First-principles data

According to optB88-vdW//r2SCAN+rVV10, the reaction Mo(C6H6)(C6H6·H)* + H2 → Mo(C6H6·H)(H2)* + C6H6 (with the co-reactant's H-H bond parted) on methylated amorphous SiO2 (a model of SiOCH), with 2.8 Si-CH3 and 1.4 OH per nm², carrying the product of O-H* + Mo(C6H6)2 → O-Mo(C6H6)(C6H6·H)* (1.45 nm² cell) (remark: not checked against measurements; one patch of a glass that a learned potential made; the slab may have a lower form) has a net reaction energy with reactants and products at infinite separation of 0.67 eV.